bare Mo(110) surface, surface Mo atom (bonded to 10 Mo, and to Cl and Ta of the adsorbate; 0.1 Å above the adsorbate-free surface's top heavy atom; one of 4 alike) beside reacted TaCl5 (split into Cl3Ta (on Mo) and 2 × Cl (on Mo)), adsorption density 0.89 nm⁻²
functional: RPBE ΔSCF on r²SCAN+rVV10 geometries
remark: its lab check passed, but had no case like this; other products may be lower
core-level Mo 3d5/2 binding energy (from the Fermi level, calibrated to one measured line): 227.76 eV
core-level Mo 3d5/2 binding-energy shift (relative to the substrate's own line): -0.14 eV